Calculated properties

At the DFT-HSE06 level, S4SnZr (#156) (on the lattice of TiSnS4) shows a calculated energy band gap of 1.38 eV.
At the DFT-PBE level, N6W5Zr (#162) shows a calculated energy band gap of 0.00 eV.
At the PW91 level, CdTe6Zn5 (#156) shows a calculated energy band gap of 0.84 eV.
At the DFT-PBE level, C4MgOs2V (#99) shows a calculated energy band gap of 0.00 eV.